Calculated properties

hydroxylated monoclinic HfO$_2$(001) surface (7.6 bridging OH/nm²), surface O atom (bonded to 2 Hf, and to Mg of the adsorbate; 0.7 Å below the adsorbate-free surface's top heavy atom; one of 2 alike) beside the adsorbed product of the step O-H* + MgCp2 → O-Mg(C5H5)* + CpH, adsorbed at a surface density of 0.95 × 10¹⁴ per cm²
functional: r²SCAN on r²SCAN+rVV10 geometries
remark: the product may have lower forms
Bader charge of O (ground state): -1.38 e
Bader charge of O (with the core hole, counting its charge): -0.82 e
range of the initial-state O 1s shifts over the like atoms (highest less lowest): 0.25 eV

monoclinic ZrO2 (P21/c), Rh on Zr's site, charge -3
functional: DFT (r2SCAN)
Bader charge of O (one atom 2.0 Å from the defect's centre, the lower in value of 2 sorts there): -1.27 e
Bader charge of O (one atom 2.0 Å from the defect's centre, the higher in value of 2 sorts there): -1.19 e
Bader charge of O (mean over 2 atoms 2.1 Å from the defect's centre): -1.25 e
Bader charge of Zr (one atom 2.7 Å from the defect's centre): 2.55 e
Bader charge of Zr (one atom 3.0 Å from the defect's centre): 2.60 e
Bader charge of O (mean over 2 atoms 3.1 Å from the defect's centre, the lower in value of 2 sorts there): -1.29 e

bare h-La$_2$O$_3$(0001), O atom (bonded to C, and to 3 La of the surface) of intact adsorbed Mo(CO)6, adsorbed at a surface density of 0.83 × 10¹⁴ per cm²
functional: r²SCAN on r²SCAN+rVV10 geometries
remark: a bond of the surface opens
Bader charge of O (ground state): -1.33 e

hydroxylated α-Al$_2$O$_3$(0001) termination with 15.3 μ-OH/nm², surface O atom (bonded to 2 Al, and to Ga of the adsorbate; level with the adsorbate-free surface's top heavy atom; one of 2 alike) beside the adsorbed product of the step O-H* + O-GaEt2* → (O)2GaEt* + C2H6 (earlier: GaEt3 binds at O-H and loses Et as C2H6), adsorbed at a surface density of 0.73 × 10¹⁴ per cm²
functional: r²SCAN on r²SCAN+rVV10 geometries
remark: the product may have lower forms
Bader charge of O (ground state): -1.50 e
Bader charge of O (with the core hole, counting its charge): -0.86 e
range of the initial-state O 1s shifts over the like atoms (highest less lowest): 0.21 eV

α-cristobalite SiO2(101) with 4.9 single silanols per nm², surface O atom (bonded to Si, and to Ge of the adsorbate; 0.1 Å above the adsorbate-free surface's top heavy atom) beside the adsorbed product of the step O-Ge(OEt)3* + Sb(SiMe3)3 → O-Ge(OEt)2(Sb(SiMe3)2)* + SiMe3(OEt) (earlier: Ge(OEt)4 binds at O-H and loses OEt as EtOH), coverage 0.61 per nm²
functional: r²SCAN on r²SCAN+rVV10 geometries
remark: the product may have lower forms
Bader charge of O (ground state): -1.46 e